compound & system & theory & remark & ΔG of adsorption at 200 °C and a pressure of 10 Pa, harmonic adsorbate model [eV] & ΔG of adsorption at 300 °C and a pressure of 10 Pa, harmonic adsorbate model [eV] & ΔG of adsorption at 400 °C and a pressure of 10 Pa, harmonic adsorbate model [eV] \\
\hline
Al(acetylacetonato)(CH3)2 on a (100)-oriented Rh substrate & acac: acetylacetonate & optB88-vdW//rev-vdW-DF2 & the same calculation in rev-vdW-DF2 missed its lab check on binding energies & -0.85 & -0.51 & -0.18 \\